DFT results

[SCAN+rVV10] Fe5ZrHf4 [P4/mmm, no. 123] (remark: doubtful: it includes the strain energy of another functional's geometry): ΔE_f = -0.28 eV/atom
[PET-OMat-S+D3(BJ) (machine-learned potential)] Ge6Sn3SiC6 [Pm, no. 6]: average volume per atom = 15.6 Å^3/atom